Compound  Space group  System  Method  Remark  Result
Au2Ga2Se3Te  C2  -  SOGGA  doubtful: the gap is so narrow that the bands may be inverted  harmonic mean of the directional hole effective masses 0.089 m_e
ordered SrS0.8Se0.2  C2/m, monoclinic  -  SevenNet-0 (machine-learned potential)  -  incompressibility 47 GPa
CoPd5  P-62m  -  MS-B86bl  -  net magnetization 0.67 μB per atom
Ta3C2  R-3m  -  PBEsol  -  phonon-limited in-plane resistivity ρ_ab at room temperature 17.59 μΩ·cm; phonon-limited resistivity along the c axis at room temperature 8.920 μΩ·cm; electron-phonon coupling strength λ 0.343; electronic MFP λ_e (T = 300 K) 10.11 nm
Cd4Cu4As3P  I4mm  on the lattice of Mg4Cu4As3P  HSE06  -  theoretical band gap 0.00 eV
1T-HfSe2  P-3m1  +1.8% shear strain between [1-100] and [11-20]  vdW-DF3-opt1  -  ΔE vs. the undeformed cell 1.201 meV/atom; τ 0.867 GPa
Al3Cu3NbTi  P4mm, tetragonal  -  HSE06  -  V/N 14.7 A^3/atom
La2TeSeS  P2/m, monoclinic  -  LDA  -  V/N 31.9 A^3/atom